Calculated properties

crystal & space group & method & result \\
\hline
orthorhombic lanthanum rhodium antimonide LaRh3Sb2 & Pnma & r²SCAN & theoretical density 9.35 g/cm^3; energy above the lowest-energy combination of other phases 92 meV atom⁻¹; E_coh 4.95 eV per atom; electronic density of states at the Fermi level N(EF) 0.54 per eV per atom \\
γ-Fe2WO6 & - & r2SCAN+U & theoretical density 6.82 g/cm^3; energy above the lowest-energy combination of other phases 10 meV atom⁻¹ \\
rhombohedral lithium scandium oxide Li3Sc5O8 & R-3m & r²SCAN & theoretical density 3.77 g/cm^3; energy above the lowest-energy combination of other phases 56 meV atom⁻¹; E_coh 6.16 eV per atom; electronic density of states at the Fermi level N(EF) 0.24 per eV per atom \\
monoclinic Hf1 O5 Te1 & P2_1/c & r²SCAN & theoretical density 7.60 g/cm^3; energy above the lowest-energy combination of other phases 36 meV atom⁻¹; E_coh 5.41 eV per atom \\